First-principles data

PET-MAD, by classical dynamics at 300 K run on ScTi₄N₅ (Immm), temperature: 1600 finished: coefficient of linear thermal expansion (CLTE) at room temperature from MD simulations using a universal machine-learning potential = 8.9 10⁻⁶/K
r2SCAN+rVV10 run on Ba2WO5 (Pnma) finished: incompressibility = 98 GPa
DFT (r2SCAN) run on Fe₃Al₈ (C2/c) finished: magnetization M = 0.0 μ_B/atom
DFT (r2SCAN) run on Tl₂Cu₂GeTe₄ (Ibam), (101) surface finished: surface energy γ = 0.2 J/m^2